Simulation summary

Calculations on Cu(hfac)2 adsorbed on Al-terminated θ-CuAl2(001) precovered with 3.8 C2H5 per nm² (1.83 nm² cell, hfac: hexafluoroacetylacetonate) with RPBE//rev-vdW-DF2 (remark: the same calculation in rev-vdW-DF2 missed its lab check on clean surfaces; the surface itself rearranges; it may split as it lands) yield a change in adsorption energy from the clean surface (positive if weaker) of 4.09 eV. Calculations on NH2 adsorbed on Mo(110) precovered with 1.1 C6H6 per nm² (1.75 nm² cell) with r2SCAN+rVV10//rev-vdW-DF2 (remark: the same calculation in rev-vdW-DF2 missed its lab check on clean surfaces; the clean surface's cell may differ in width) yield a change in adsorption energy from the clean surface (positive if weaker) of 0.07 eV. Calculations on N2H4 on Ru(0001) with preadsorbed ethylbenzene (1.3 molecules/nm²) (1.59 nm² cell, PhEt: ethylbenzene) with r2SCAN+rVV10//rev-vdW-DF2 (remark: the same calculation in rev-vdW-DF2 missed its lab check on clean surfaces; the clean surface's cell may differ in width) yield a change in adsorption energy from the clean surface (positive if weaker) of 0.43 eV. Calculations on H2 adsorbed on Rh(111) precovered with 1.3 (Cp) per nm² (1.57 nm² cell) with RPBE//rev-vdW-DF2 (remark: the same calculation in rev-vdW-DF2 missed its lab check on clean surfaces; it may split as it lands; the clean surface's cell may differ in width) yield a change in adsorption energy from the clean surface (positive if weaker) of 0.09 eV. Calculations on Ni(Me-amd)2 adsorbed on Al/Ni-terminated NiAl(110) precovered with 4.9 CN per nm² (1.64 nm² cell, Me-amd: N,N'-dimethylacetamidinate) with rev-vdW-DF2 (remark: this method missed its lab check on clean surfaces; it binds differently on the clean surface) yield a change in adsorption energy from the clean surface (positive if weaker) of 0.19 eV. Calculations on CH2CH adsorbed on the Ir(111) surface precovered with 7.8 × 10^14 CH/cm² (surface cell area 1.03 nm²) with optB88-vdW//rev-vdW-DF2 (remark: the same calculation in rev-vdW-DF2 missed its lab check on clean surfaces; an adsorbed state may be short-lived) yield a change in adsorption energy from the clean surface (positive if weaker) of 0.43 eV. Calculations on atomic H adsorbed on Ni/Si-terminated NiSi(111) precovered with 0.6 iPr-dad per nm² (1.54 nm² cell, iPr-dad: 1,4-diisopropyl-1,4-diazabutadiene) with RPBE//rev-vdW-DF2 (remark: the same calculation in rev-vdW-DF2 missed its lab check on clean surfaces; the clean surface's cell may differ in width) yield a change in adsorption energy from the clean surface (positive if weaker) of 0.03 eV.